DFT results

vanadium(V) oxyfluoride (VOF₃) (Pc, #7); r2SCAN+rVV10; hole eff. mass (15° from bc-plane normal) 7.0 m_e; hole effective mass at 15° from the c axis 14 m_e
MoRb₂OCl₅ (I4mm, #107); r2SCAN+U+rVV10; effective mass of holes in the a–b plane 3.9 m_e; effective mass of holes in the c direction 4.8 m_e
cesium hydride (CsH) (Cmcm, #63); r2SCAN+rVV10; effective mass of holes in the c direction 0.63 m_e; m*_h,b 1.0 m_e; m_h* along a 1.4 m_e
BiPrK₂S₄ (P2/m, #10); r2SCAN+rVV10; m_h* along a 0.41 m_e; m*_h,b 3.3 m_e
C₁₆H₁₆Cl₂N₂O₃ (P-1, #2); r2SCAN+rVV10; hole effective mass at 2 degrees from the crystallographic a direction 12 m_e; effective mass of holes at 10° to the ac-plane normal 39 m_e
NiCu₂GeO₄ (P2/m, #10); r2SCAN+U; m*_h,b 0.98 m_e; hole effective mass at 2° from [10−1] 2.3 m_e; hole effective mass at 7° from [101] 8.5 m_e
Sc₂Nd₂BaO₇ (P4₂/mnm, #136); r2SCAN meta-GGA; effective mass of holes in the a–b plane 6.4 m_e; effective mass of holes in the c direction 4.3 m_e
Ta3O7F (Cmmm); r2SCAN meta-GGA; effective mass of holes in the c direction 1.4 m_e; m_h* along a 2.3 m_e; m*_h,b 5.8 m_e
RhPbLiF₆ (P-31c, #163); r2SCAN meta-GGA; effective mass of holes in the a–b plane 4.4 m_e; effective mass of holes in the c direction 1.8 m_e
TaF5 (Pnma); r2SCAN+rVV10; effective mass of holes in the c direction 11 m_e; m*_h,b 20 m_e
Ag₂SrSiSe₄ (I222, #23); r2SCAN+rVV10; m_h* along a 0.26 m_e; m*_h,b 0.32 m_e; effective mass of holes in the c direction 0.66 m_e
C₁₈H₁₆O₆ (P-1, #2); r2SCAN+rVV10; hole effective mass at 20 degrees from the crystallographic a direction 2.1 m_e; hole effective mass at 5° from [10−1] 9.1 m_e
VNbMg₂O₆ (R3, #146); r2SCAN+U; effective mass of holes in the a–b plane 6.5 m_e; effective mass of holes in the c direction 4.7 m_e
ammonium fluoride (NH₄F) (P6₃mc, #186); r2SCAN+rVV10; effective mass of holes in the a–b plane 15 m_e; effective mass of holes in the c direction 6.2 m_e
PdK₂Cl₂F₄ (I4/mmm, #139); r2SCAN meta-GGA; effective mass of holes in the a–b plane 3.9 m_e; effective mass of holes in the c direction 2.5 m_e
BiLaS₃ (P2₁/c, #14); r2SCAN+rVV10; m*_h,b 0.81 m_e; hole effective mass at 16° from [101] 0.98 m_e; effective mass of holes in the [10−1] direction 1.6 m_e
NbTlLiCl₆ (P-31c, #163); r2SCAN+rVV10; effective mass of holes in the a–b plane 22 m_e; effective mass of holes in the c direction 6.5 m_e
Pb₂GeSe₄O₁₂ (P2₁/c, #14); r2SCAN meta-GGA; m*_h,b 2.2 m_e; hole effective mass at 2 degrees from the crystallographic a direction 2.5 m_e; hole mass 2° off the ab-plane normal 14 m_e
ferric vanadate (FeVO₄) (P-1, #2); r2SCAN+U+rVV10; hole mass 20° off the ab-plane normal 2.0 m_e; hole effective mass at 14° from [1−10] 5.0 m_e; hole effective mass at 15° from [110] 11 m_e
ordered CdSn₀.₅Ge₀.₅P₂ (I-4, #82); r2SCAN meta-GGA; effective mass of holes in the a–b plane 0.50 m_e; effective mass of holes in the c direction 0.32 m_e
Ba3WO5Br2 (Cmcm); r2SCAN meta-GGA; m_h* along a 1.7 m_e; effective mass of holes in the c direction 2.1 m_e
HgAg₂GeSe₂S₂ (Fmm2, #42); r2SCAN+rVV10; m_h* along a 0.34 m_e; effective mass of holes in the c direction 1.8 m_e; m*_h,b 2.1 m_e
PuNpLi₂S₄ (P2/m, #10); r2SCAN meta-GGA; m*_h,b 0.33 m_e; hole mass 2° off the ab-plane normal 3.3 m_e; hole effective mass at 2 degrees from the crystallographic a direction 15 m_e
KPdS₂O₈ (C2/m, #12); r2SCAN meta-GGA; m*_h,b 3.8 m_e; m_h* along a 10 m_e
langasite-type catangasite; r2SCAN meta-GGA; effective mass of holes in the a–b plane 16 m_e; effective mass of holes in the c direction 4.2 m_e
Eu₂BN₂I (R-3m, #166); r2SCAN meta-GGA; effective mass of holes in the a–b plane 14 m_e; effective mass of holes in the c direction 25 m_e
ZrLa₃Cs₃Se₈ (R-3m, #166); r2SCAN+rVV10; effective mass of holes in the a–b plane 0.80 m_e; effective mass of holes in the c direction 9.1 m_e
BaGa2Ge2O8 (P21/c); r2SCAN meta-GGA; hole effective mass at 8° from the c axis 9.5 m_e; m*_h,b 23 m_e; hole eff. mass (8° from bc-plane normal) 39 m_e
scandium sesquisulfide (Sc₂S₃) (C2/c, #15); r2SCAN meta-GGA; hole effective mass at 4° from the c axis 0.31 m_e; m*_h,b 0.85 m_e; hole eff. mass (4° from bc-plane normal) 1.2 m_e
C12H8CdI2N2 (C2/c); r2SCAN+rVV10; effective mass of holes in the c direction 1.2 m_e; hole effective mass perpendicular to the bc plane 21 m_e; m*_h,b 34 m_e
BeBa₂As₂ (Ibam, #72); r2SCAN+rVV10; effective mass of holes in the c direction 0.18 m_e; m_h* along a 1.4 m_e; m*_h,b 40 m_e
copper(II) metaphosphate (CuP₂O₆) (C2/c, #15); r2SCAN meta-GGA; m_h* along a 1.7 m_e; m*_h,b 2.4 m_e